{"compound": "gas-phase reaction between RuF5 and CH3 yielding RuF4 and CH3F by abstraction", "method": "ωB97X-D3(BJ)", "activation entropy at 298 K and 1 bar (from separated reactants, quintet path) [J/(mol K)]": -136.4, "zero-point contribution to the activation enthalpy (from separated reactants, quintet path) [kJ/mol]": 14.0}